First-principles data

Q: What does r²SCAN give for a Ga atom (bonded to 4 O; 3.19 Å from the defect) at interstitial H (charge -1; as H on metal; nearest metals In at 1.9 Å, In at 1.9 Å, Ga at 3.2 Å, Ga at 3.2 Å and Zn at 3.3 Å) in a-InGaZnO4 (low density, 4.75 g/cc) (remark: not checked against measurements; a learned potential made the glass; usually not the lowest form at this charge; includes a lasting rearrangement of the glass; without the cell's charged background, about 0.2 eV higher per unit of positive charge; with the core hole its sign may differ)?
A: The initial-state ΔBE(Ga 1s) vs. the Ga mean in the defect-free film is -0.03 eV and the initial-state chemical shift of the Ga 1s XPS binding energy from the same atom's defect-free value is 0.04 eV.